{"formula": "Si2B11P", "sg": "Cm", "xc": "HSE", "calculated bandgap [eV]": 2.7}
{"formula": "lithium tetrachloroaluminate", "sg": "P21/c", "xc": "PBE0", "calculated bandgap [eV]": 7.8}
{"formula": "ordered Ge0.5Si0.5", "sg": "R-3m", "xc": "r2SCAN+rVV10", "calculated bandgap [eV]": 0.6, "experimental value": "Ge0.5Si0.5 (alloy, amorphous): optical gap 1.43 eV (film, hydrogenated a-Si,Ge:H, about 50 at.% Ge, magnetron sputtered, Tauc plot)"}
{"formula": "LaFeSiH", "sg": "P4/nmm", "xc": "GGA-PBEsol", "calculated bandgap [eV]": 0.0, "experimental value": "band gap 0 eV (ZrCuSiAs type, a metal, no gap)"}